Within r2SCAN, a neutral Hf vacancy in Hf2Mn3Fe in R-3m (Hf-rich) is found to have a formation energy E_f of 3.67 eV. Within HSE06, Al migration by the interstitial mechanism in BAs in F-43m (zinc-blende, charge +3) is found to have a 3D migration energy barrier Em of 2.16 eV.